Calculations on Si• with Ge, O and Si back bonds near the interface of HfO$_{2}$/SiO$_{2}$ on Si$_{0.75}$Ge$_{0.25}$(001) coherently strained to Si (0.6 Å into the Si0.75Ge0.25 from interface 1, the upper (001) face of Si0.75Ge0.25 against SiO2, total charge 0, reaction: Si• + H2S → Si-SH + H) with r2SCAN+rVV10 (remark: one path at one site in one model; the released atom ends up bonded, not free; not checked against measurements) yield a relative energy of the initial state (zero: separated neutral dangling bond and H$_{2}$S gas molecule) of 0.36 eV and an energy of the final state with respect to the neutral dangling bond plus free H$_{2}$S of 0.36 eV.

With r2SCAN meta-GGA, we obtain for H trapped at a vacancy of Ta in tantalum monocarbide (space group Fm-3m, #225) (remark: not checked against measurements) a common logarithm of the vacancy content per matrix atom that puts half of the H in H–vacancy complexes at 100 °C of -25.4, a common logarithm of the vacancy content per matrix atom that puts half of the H in H–vacancy complexes at 400 °C of -14.3 and a common logarithm of the vacancy content per matrix atom that puts half of the H in H–vacancy complexes at 800 °C of -9.2.

Calculations on an N vacancy near the interface of Si$_{3}$N$_{4}$ on polar GaN surfaces (3.3 Å into GaN from interface 2, N-polarity (000-1) face of GaN touching Si$_{3}$N$_{4}$, 4 bonds to Ga) with HSE06 hybrid DFT (remark: one site in one model; shallow levels aren't counted) yield an energetically favoured charge state with E$_{F}$ at the top of the GaN valence band of 3 e and a thermodynamically stable charge state at E$_{F}$ = E$_{CBM}$ in GaN of -1 e.

With r2SCAN+rVV10, we obtain for the band of the rock of CH3 bonded to N (the lower in wavenumber of 2 such; 3 modes per cell) at the reacting site after the step O-H* + Hf(NEtMe)4 → O-Hf(NEtMe)3* + HNEtMe on germanium (100)-(2×1) surface with one OH group and one hydrogen atom per dimer and the groups lined up on one side of the row (cell area 1.3 nm²) (remark: the product may have lower forms) a contrib. of named motion to band of 64 %.

Calculations on the reaction Ru(dmbd)(CO)3 → C9H9O3Ru* + H* (by C-H scission; Ru(dmbd)(CO)3 = tricarbonyl(2,3-dimethylbutadiene)ruthenium) on bare Pt(111) slab (1.07 nm² supercell) with RPBE//r2SCAN+rVV10 (remark: r2SCAN+rVV10 missed its lab check on barriers; its electronic state is in doubt) yield an apparent activation energy relative to the separated reactants of 0.62 eV.

Calculations on polar orthorhombic Hf$_{0.5}$Zr$_{0.5}$O$_{2}$ (space group 29) with cation-site Y at 6.25% and compensating O vacancies on 1.56% of the O sublattice ((111) film, ε$_{xx}$ = ε$_{yy}$ = -1%, single SQS cell (Hf$_{15}$Zr$_{15}$Y$_{2}$O$_{63}$)) with DFT (PBEsol) (remark: not checked against measurements) yield a cell parameter a of 5.224 angstrom, a cell length b of 5.034 angstrom and a lattice parameter c of 5.077 angstrom.

Calculations on NH on unpassivated, bare W(110) (non-dissociative adsorption, θ = 0.88 nm⁻²) with RPBE (remark: the same calculation in r2SCAN+rVV10 missed its lab check) yield a binding energy to the surface (negative if bound) of -5.55 eV.

With ωB97X-D3(BJ), we obtain for gaseous ScOBr⁺ (doublet, cation of: bromooxoscandium) a harmonic frequency ω_1 (of 3 modes, lowest first) of 218 cm-1, a harmonic frequency ω_2 (of 3 modes, lowest first) of 243 cm-1 and a harmonic frequency ω_3 (of 3 modes, lowest first) of 895 cm-1.

With r2SCAN with a full core hole, we obtain for an O atom (neighbours Ga at 1.86 Å (which has 5 O), Zn at 1.98 Å (4 O), Zn at 2.16 Å (5 O), In at 2.21 Å (5 O)) in amorphous mixed oxide of indium, gallium and zinc in the atomic proportions 3:1:2 (melt-quench model no. 2, without defects, 1 eV smearing, energy calibration from the experimental ZnO peak position) (remark: such values missed their lab check; a learned potential made the glass) an O K-edge absorption threshold (taken at a cross-section of 0.25 Mb) of 532.07 eV, a center of gravity of the O K-edge absorption from 528 to 548 eV of 538.59 eV, an O K-edge XAS peak position (1st of 4 peaks) of 534.7 eV, a hν at the 2nd of 4 O K-edge absorption maxima of 537.6 eV, a hν at O K-edge XAS peak 3 of 4 of 540.3 eV and a X-ray absorption peak energy E$_{p}$ (O K edge, 4th of 4 peaks) of 545.3 eV.

With LAK on r2SCAN geometries, we obtain for a Ga atom (neighbours O at 1.85, 1.86 and 1.89 Å; nearest metal Ga at 2.99 Å; 1.91 Å from the defect) with the most spin in its sphere at an O vacancy (charge +1; the missing O was bonded to 3 Ga; nearest metals Ga at 1.9 Å, Ga at 2.0 Å, Ga at 2.5 Å, In at 3.2 Å and Ga at 3.3 Å) in amorphous ternary oxide containing indium and gallium in a mole ratio of 1 to 2 (remark: a learned potential made the glass; it may ionize in a larger cell; this form is never the stable one in HSE06) a s-orbital spin population in the atom's PAW sphere of 0.144 electrons, a p-orbital spin population in the atom's PAW sphere of 0.107 electrons and a d-orbital spin population in the atom's PAW sphere of 0.000 electrons.

Calculations on a free-standing (-111) film of 5 cation layers cut from monoclinic (P21/c) Hf0.5Zr0.5O2 (Hf and Zr in alternate planes, with 1 × (O added as a peroxide) on each face per 44 Å² cell) with r2SCAN+rVV10 (remark: not checked against measurements) yield a layer-averaged cation Bader charge (cation layer 1, numbered from the side with the higher vacuum level) of 2.63 e, a layer-averaged cation Bader charge (cation layer 2, numbered from the side with the higher vacuum level) of 2.67 e, a layer-averaged cation Bader charge (cation layer 3, numbered from the side with the higher vacuum level) of 2.66 e, a layer-averaged cation Bader charge (cation layer 4, numbered from the side with the higher vacuum level) of 2.67 e and a layer-averaged cation Bader charge (cation layer 5, numbered from the side with the higher vacuum level) of 2.63 e.

With r2SCAN+rVV10//rev-vdW-DF2, we obtain for the conversion of adsorbed CH$_{2}$CH and adsorbed oxygen into adsorbed CH$_{2}$C and adsorbed OH on Mo(111) (remark: the same calculation in rev-vdW-DF2 missed its lab check) an E$_{TS}$ − E$_{IS}$, with the reactants adsorbed separately as the initial state of 0.91 eV.

With PBEsol ΔSCF on r2SCAN+rVV10 geometries, we obtain for a C atom (in C6H14NSi; bonded to 2 H and 2 C; one of 2 alike) of the adsorbed product of the step O-H* + SiMe3(NC4H8) → O-SiMe2(NC4H8)* + CH4 on amorphous SiO2 with 4.1 OH per nm² (coverage 0.69 per nm²) (remark: not checked against measurements; one small patch, and a learned potential made the glass; the surface is metastable, as it has a lower form; the product may have lower forms) a core-level C 1s binding-energy shift (relative to C bonded to 2 H and 2 C in gaseous SiMe3(NC4H8)) of -0.16 eV.

With B2GP-PLYP-D3(BJ)//ωB97X-D3(BJ), we obtain for electron ionization of gaseous SO$_{2}$(OH) with neutral loss of SO$_{2}$ to leave OH⁺ and 2 free electrons (remark: not checked against measurements) an E$_{th}$ (thermochemical, 0 K) of 14.01 eV.

With r2SCAN meta-GGA, we obtain for TiN (space group Fm-3m) (under a constant hydrostatic pressure of 8 GPa, in shear on (110) along [1-10], other stresses relaxed, stress and strain counted from the hydrostatic state) a min. phonon freq. (10.5% shear strain, small-supercell q-points, excl. Γ acoustic modes, imaginary if < 0) of 2.66 THz.

With harmonic transition-state theory on r2SCAN+rVV10//rev-vdW-DF2, we obtain for HF(a) + O(a) → OH(a) + F(a) on Ir(211) (remark: the same calculation in rev-vdW-DF2 missed its lab check on barriers) a log10 k$_{fwd}$ (s⁻¹ per site, unit coverages) at 200 °C of 11.4, a log10 k$_{fwd}$ (s⁻¹ per site, unit coverages) at 300 °C of 11.3, a log10 k$_{fwd}$ (s⁻¹ per site, unit coverages) at 400 °C of 11.2 and a log10 of the reverse rate coefficient in s⁻¹ per surface site at 300 °C, for unit coverages of the reacting species of 6.5.

Calculations on Pca2₁ ZrO$_{2}$ with 6.25% Ce on the cation sites ((001) layer strained biaxially by +2%, random alloy modelled by a single Zr$_{30}$Ce$_{2}$O$_{64}$ SQS, no domain walls, long axis as 1 and polarization direction as 3, fluorite taken as the nonpolar reference) with r2SCAN+rVV10 (remark: not checked against measurements) yield a C$_{44}$ of 80 GPa, a C$_{55}$ of 65 GPa and a C$_{66}$ of 95 GPa.

Calculations on the Si + Br⁺ dissociation channel of gas-phase SiBr⁺ with ωB97M-V//ωB97X-D3(BJ) (remark: not checked against measurements) yield a 0 K dissociation energy of 8.34 eV.

With r2SCAN+rVV10, we obtain for the reaction HfCp(NMe2)3 → C11H22HfN3* + H* (by C-H scission; HfCp(NMe2)3 = (cyclopentadienyl)tris(dimethylamido)hafnium) at a full inhibitor layer of (dimethylamino)trimethylsilane (bound by SiMe3(NMe2) → SiC5H14N* + ½ H2; 1.9 per nm²), less one molecule per cell, on bare Ru(0001) slab (1.57 nm² supercell) a net Bader charge of the reacting Ru atom at the TS of 0.04 e, a net Bader charge of the reacting C atom at the TS of 0.22 e and a net Bader charge of the reacting H atom at the TS of -0.02 e.

Calculations on V_O near the interface of m-HfO$_{2}$ (001) over amorphous SiO$_{2}$ (5.9 Å into the monoclinic HfO2 from interface 1, total charge +2, reaction: H in the O vacancy + H on a nearby anion → the vacancy + H2) with r2SCAN meta-GGA (remark: one path at one site in one model; not checked against measurements) yield a reverse barrier of 0.09 eV.

Calculations on SiCl$_{4}$ on hydroxylated m-ZrO$_{2}$ (-111) with 2.3 on-top OH, 2.3 bridging OH and 2.3 co-adsorbed H$_{2}$O molecules per nm² (non-dissociative adsorption, θ = 0.75 nm⁻²) with RPBE-D3//r2SCAN+rVV10 (remark: not checked against measurements; at best metastable, as a reacted form is lower in r2SCAN+rVV10; a bond of the surface opens) yield a binding energy to the surface (negative if bound) of -0.80 eV.

Calculations on the surface reaction RuHCl₃* + H* → RuCl₃* + H₂* on the Al-terminated RuAl(100) surface with optB88-vdW//rev-vdW-DF2 (remark: this method puts whole depositions too far uphill; a bond is so stretched that an adsorbate may be little more than its pieces) yield a ΔE of reaction with adsorbates at infinite separation of 1.15 eV.

Calculations on gaseous CoCp(CO) (name: carbonyl(cyclopentadienyl)cobalt) with ωB97M-V//ωB97X-D3(BJ) yield a weight of Co-centered 3d orbitals in the vertical-ionization hole orbital of 94 %, a weight of C-centered 2p orbitals in the vertical-ionization hole orbital of 5 % and a r$_{rms}$ (ionized orbital, vertical ionization) of 0.9 angstrom.

Calculations on a La vacancy paired with an O vacancy (V$_{La}$–V$_{O}$) in hexagonal lanthanum(III) oxide (space group P-3m1, #164) (charge -2, spin 1/2, on the O site with 4 La at a mean 2.39 Å, about Cs symmetry, nucleus: La with 7 O at 2.35 to 2.71 Å, 3.95 Å from the atom with the most spin, mean of 2 alike) with DD-PBE0 on HSE06 geometries yield a Voronoi atomic spin population ρ of 0.001 electrons.

Calculations on H2S adsorbed on bare cubic TaN(100), distorted (coverage 0.65 per nm², intact) with r2SCAN+rVV10 (remark: the thin slab distorts; the surface is metastable, as it has a lower form; at best metastable, as a reacted form is lower in r2SCAN+rVV10) yield a shortest bond from adsorbate S to surface Ta of 2.63 angstrom and a largest-magnitude change in S-H bond length on adsorption (signed) of 0.013 angstrom.

With HSE06 hybrid DFT, we obtain for cubic antiperovskite AlLa$_{3}$N (after r2SCAN structural relaxation) (remark: without dispersion, so weakly bound layers or chains may lie too far apart) an average Fermi velocity of 5.72 ×10⁵ m/s.

With r2SCAN meta-GGA, we obtain for wurtzite AlN with Zn on 4.17% of the cation sites and O on 4.17% of the anion sites (stress-free, one quasi-random Al46Zn2N46O2 cell) (remark: the same calculation in r2SCAN+rVV10 missed its lab check) an ε∞ (E ⊥ c) of 4.18 and an ε∞ (E ∥ c) of 4.37.

With HSE06 hybrid DFT, we obtain for interstitial Ni (Ni$_{i}$) in hafnium dioxide (space group Pca2$_{1}$, #29) (in the lowest-lying minimum on its diffusion path) (remark: not checked against measurements) a relaxation volume in charge state 0 of 7.6 Å³.

With B2GP-PLYP-D3(BJ)//ωB97X-D3(BJ), we obtain for gaseous PH2(OtBu) (name: (tert-butoxy)phosphine) (remark: not checked against measurements) a first vertical ionization energy of 9.38 eV and an adiabatic ionization potential of 8.26 eV.

Calculations on an O atom (neighbours Ga at 1.86 Å (which has 4 O), In at 2.06 Å (5 O), In at 2.15 Å (5 O)) in amorphous In-Ga-Zn oxide (In:Ga:Zn = 1:4:1) (defect-free, quenched sample 1) with HSE06 ΔSCF on r2SCAN geometries (remark: not checked against measurements; a learned potential made the glass) yield an O 1s chemical shift in binding energy, referenced to the average of all O sites in the defect-free film of -0.02 eV.

Calculations on gaseous Mo(EtCp)(CO)(NO) (name: carbonyl(ethylcyclopentadienyl)(nitrosyl)molybdenum) with B2GP-PLYP-D3(BJ)//ωB97X-D3(BJ) (remark: not checked against measurements; spin-contaminated) yield a vertical electron affinity (VEA) of 0.61 eV, an adiabatic electron affinity of 0.95 eV and an anion VDE of 2.34 eV.

With ωB97M-V//ωB97X-D3(BJ), we obtain for the gas-phase dissociation SnMe2Br2⁺ → SnMe2Br + Br⁺ (remark: not checked against measurements) a 0 K dissociation energy of 5.70 eV.